DFT results

## monoclinic Mo8SrC9 in Cc, No. 9, intermediate pair configuration
r2SCAN-L results
remark: doubtful: it includes the strain energy of another functional's geometry
pair binding energy (negative = bound): -0.512 eV

## triclinic Pt3BSi8P6 in P1, No. 1, two widely spaced dopants
HSE06 results
remark: doubtful: it includes the strain energy of another functional's geometry
pair binding energy (negative = bound): 0.750 eV

## monoclinic Bi6S11I in C2/m, No. 12, near pair
HSE06+D3(BJ) results
remark: doubtful: it includes the strain energy of another functional's geometry
pair binding energy (negative = bound): -1.461 eV

## monoclinic Ag2Zn10Cu12Au3 in C2, No. 5, two widely spaced dopants
HSE06 results
remark: doubtful: it includes the strain energy of another functional's geometry
pair binding energy (negative = bound): -0.060 eV

## monoclinic Al4Ga2P5Se in Cm, No. 8, two widely spaced dopants
HSE06 results
remark: doubtful: it includes the strain energy of another functional's geometry
pair binding energy (negative = bound): 0.157 eV

## tetragonal Cd2Sc25N27 in I4/mmm, No. 139, intermediate pair configuration
r2SCAN+rVV10 results
remark: doubtful: it includes the strain energy of another functional's geometry
pair binding energy (negative = bound): 0.086 eV

## monoclinic ordered Cu2ZnSnSe0.5S3.5 in Cm, No. 8, intermediate pair configuration
PBEsol+D3(BJ) results
remark: doubtful: it includes the strain energy of another functional's geometry
pair binding energy (negative = bound): 0.021 eV

## monoclinic BiTa4S7 in Cm, No. 8, intermediate pair configuration
HSE12s results
remark: doubtful: it includes the strain energy of another functional's geometry
pair binding energy (negative = bound): 0.068 eV

## orthorhombic Cu11LiPt4 in Amm2, No. 38, near pair
SevenNet-l3i5 (machine-learned potential) results
pair binding energy (negative = bound): 0.069 eV

## rhombohedral Nb25La2C27 in R-3m, No. 166, two widely spaced dopants
r2SCAN results
remark: doubtful
pair binding energy (negative = bound): -0.311 eV

## triclinic Al12GeP7As2Sb2 in P1, No. 1, two widely spaced dopants
r2SCAN results
remark: doubtful: the reference from which the result counts may be unsound
pair binding energy (negative = bound): -0.031 eV

## Au8CdCu5Zn2 in P-1, middle pair
r2SCAN results
remark: doubtful
pair binding energy (negative = bound): -0.149 eV